{"compound": "BiSc₂SbTe₆", "space_group": "#6", "method": "r2SCAN+rVV10", "computed bandgap [eV]": 0.80}
{"compound": "Al₅GaLa₂", "space_group": "#38", "system": "Cd substituting for Ga (Cd_{Ga}), 1-in-4 replacement", "method": "DFT-PBEsol", "N(E) within ~0.4 eV of EF [states/eV per atom]": 0.390}
{"compound": "BiCu₂Sc₂", "space_group": "#127", "method": "MACE-MPA-0 (machine-learned potential)", "lowest zone-centre optic mode frequency (negative when imaginary) [cm^-1]": 61.06}
{"compound": "TiPt4Au4", "space_group": "Cm", "method": "SevenNet-0 (machine-learned potential)", "average volume per atom [Å³/atom]": 16.5}
{"compound": "SrAg2GaGe", "space_group": "I4mm", "method": "DFT-PBEsol", "average volume per atom [Å³/atom]": 20.9}
{"compound": "ZnPtBa", "space_group": "#187", "method": "DFT-PBEsol", "computed bandgap [eV]": 0.00}
{"compound": "Pt₂ZrSe₄Te₂", "space_group": "#8", "system": "sheet, 2 monolayers", "method": "rVV10", "remark": "doubtful", "vacuum work function [eV]": 5.04}
{"compound": "Al₄RuNbTi₂", "space_group": "#47", "system": "Ta substituting for Nb (Ta_{Nb}), 1-in-4 replacement", "method": "SOGGA", "remark": "doubtful: it includes the strain energy of another functional's geometry", "substitution energy E_sub [eV]": 0.22}
{"compound": "Sn₃SiO₈", "space_group": "#71", "method": "DFT-PBEsol", "average high-frequency dielectric constant": 4.369, "polarization-averaged long-wavelength refractive index": 2.090}
{"compound": "Al₅Ni₂Ti (100)", "space_group": "#139", "system": "slab thickness = 7.8 Å", "method": "SG4", "vacuum work function [eV]": 4.46}
{"compound": "In₂AgSe₃I", "space_group": "#1", "method": "DFT-HSE06", "computed bandgap [eV]": 1.33}
{"compound": "In₂AuPd₂ (100)", "space_group": "#127", "system": "slab thickness = 3.7 Å", "method": "DFT-r2SCAN", "N(E) within ~0.2 eV of EF [states/eV per atom]": 0.656}
{"compound": "ZrHf₃O₈", "space_group": "#12", "system": "Ti substituting for Hf (Ti_{Hf}) (site 1 of 2), 1-in-12 replacement", "method": "DFT-HSE06", "computed maximum gap around the Fermi energy [eV]": 4.614, "computed ε(lowest unoccupied) − ε(highest occupied) [eV]": 4.614}
{"compound": "Sc₂TeSe (112̄0)", "space_group": "#187", "system": "slab thickness = 9.7 Å", "method": "WC", "remark": "doubtful: it includes the strain energy of another functional's geometry", "surface energy [J/m^2]": 0.93}
{"compound": "Ca6Sn2O", "space_group": "Fm-3m", "system": "neutral O vacancy, 36-atom cell, from the pure elements", "method": "DFT-HSE06", "remark": "doubtful: it includes the strain energy of another functional's geometry", "E_form [eV]": 6.51}
{"compound": "Al₄CoIr₅", "system": "(110) film, ~8 Å thick, outermost Co replaced by Rh", "method": "HISS", "N(E) within ~0.2 eV of EF [states/eV per atom]": 0.291, "spin polarization P close to the Fermi level [%]": -21.58, "maximum local spin moment [Bohr magnetons]": 2.553}
{"compound": "Zn₂CaRb₂Se₄ (010)", "space_group": "#12", "system": "slab thickness = 8.2 Å", "method": "HISS", "remark": "doubtful: it includes the strain energy of another functional's geometry", "surface energy [J/m^2]": 0.51}
{"compound": "SnZr₃", "space_group": "#63", "method": "r2SCAN+SOC", "N(E) within ~0.2 eV of EF [states/eV per atom]": 0.808}
{"compound": "AuTi₃C", "space_group": "#221", "system": "O substituting for C (O_{C}), 1-in-8 replacement", "method": "AM05", "N(E) within ~0.4 eV of EF [states/eV per atom]": 0.755}
{"compound": "Sn₂SrBa₂Sb₄", "space_group": "#12", "system": "Ge substituting for Sb (Ge_{Sb}) (7-fold site), 1-in-16 replacement", "method": "SG4", "remark": "doubtful: it includes the strain energy of another functional's geometry", "substitution energy E_sub [eV]": 0.12}
{"compound": "Sn₄GeTe₅ (112̄0)", "space_group": "#166", "system": "slab thickness = 8.8 Å", "method": "HISS", "VBM depth below vacuum [eV]": 4.71}
{"compound": "MnPt2Ni9", "space_group": "P-3m1", "system": "(0001) surface, 6.2 Å film", "method": "DFT-PBEsol", "surface energy [J/m^2]": 1.99}
{"compound": "V₂BaF₁₂", "space_group": "#1", "system": "sheet, 2 monolayers", "method": "HISS", "VBM depth below vacuum [eV]": 12.53}
{"compound": "Y₂TeSe (110)", "space_group": "#99", "system": "slab thickness = 14.5 Å", "method": "DFT-r2SCAN", "N(E) within ~0.2 eV of EF [states/eV per atom]": 0.479}
{"compound": "MnCrV₃ (001)", "space_group": "#63", "system": "slab thickness = 6.1 Å", "method": "DFT-HSE06", "vacuum work function [eV]": 4.82}
{"compound": "Cs2Li3GaO4", "space_group": "Ibam", "system": "Mn substituting for Li (site 2 of 2), 1 in 12", "method": "DFT-r2SCAN", "unit-cell edge length a [Å]": 5.061, "b [Å]": 10.13, "lattice parameter c [Å]": 11.97, "⟨dNN⟩ (dopant site, 4-fold coordination) [Å]": 2.111, "atomic volume change ΔΩ/Ω0 [%]": 3.261}
{"compound": "W₂Se₃Te", "space_group": "#187", "system": "neutral W vacancy (V_{W}) (site 3 of 3), 36-atom supercell, elemental reference states", "method": "vdW-DF2", "remark": "doubtful: it includes the strain energy of another functional's geometry", "E_form [eV]": 3.26}
{"compound": "In₆La₅Sr", "space_group": "#71", "system": "neutral La-on-In antisite defect (La_{In}) (next to 6 In, 6 La and 2 Sr), 24-atom supercell, elemental reference states", "method": "r2SCAN+SOC", "remark": "doubtful: it includes the strain energy of another functional's geometry", "E_form [eV]": 1.42}
{"compound": "Ga₄In₂P₅As", "space_group": "#156", "method": "DFT-PBEsol", "compression modulus [GPa]": 75}
{"compound": "InAg₂Zr", "space_group": "#225", "method": "r2SCAN+SOC", "N(E) within ~0.2 eV of EF [states/eV per atom]": 0.361, "⟨vF⟩ [10⁵ m/s]": 6.690}
{"compound": "KLaSSe", "space_group": "R3m", "system": "(11-20) surface, 10.8 Å film", "method": "DFT-r2SCAN", "VBM depth below vacuum [eV]": 4.46}
{"compound": "Hf₂Ti₃C₂N₃", "space_group": "#44", "system": "neutral Hf-on-Ti antisite defect (Hf_{Ti}) (site 1 of 3), 50-atom supercell", "method": "rev-vdW-DF2", "N(E) within ~0.4 eV of EF [states/eV per atom]": 0.337}